First-principles data

Compound; System; Method; Remark; Result
Si(100)-(2×1) with Cl-saturated dimers (1 Cl on each dimer Si); one impact of a neutral 50 eV Ar atom, incident at 75° from the normal, on a line that passes 0.97 Å from Cl 1.9 Å above the top and 0.70 Å from Cl 1.9 Å above the top, slab at 0 K, depths below the host's highest atom, negative above it; r²SCAN molecular dynamics; one trajectory, not a mean; "kinetic energy of the slab (at 118.4 fs) 2.10 eV; kinetic energy of the slab (at 159.4 fs) 2.05 eV"
bare monoclinic HfO2(-111); one impact of a neutral 5 eV H atom, incident along the normal, aimed at a point 0.1 Å from the highest Hf atom, on a line that passes 1.69 Å from O at the top and 0.10 Å from Hf 0.9 Å below the top, slab at 0 K, depths below the host's highest atom, negative above it; r²SCAN molecular dynamics; one trajectory, not a mean; "kinetic energy of the slab (at 0.3 fs) 0.00 eV; kinetic energy of the slab (at 2.3 fs) 0.00 eV; kinetic energy of the slab (at 4.3 fs) 0.00 eV; kinetic energy of the slab (at 6.3 fs) 0.00 eV; kinetic energy of the slab (at 9.2 fs) 0.04 eV; kinetic energy of the slab (at 10 fs) 0.08 eV"